Simulation summary

## (11-20)-oriented La3ZnN surface in R-3c, 3.5 Å film
DFT-PBEsol results
electronic density of states near the Fermi level (within about 0.2 eV): 0.995 states/eV per atom

## (100)-oriented MnPt7Si2 surface in I4/mmm, 5.9 Å film
DFT (LDA) results
remark: not the ground state; doubtful: it includes the strain energy of another functional's geometry
surface energy γ: 2.4 J/m^2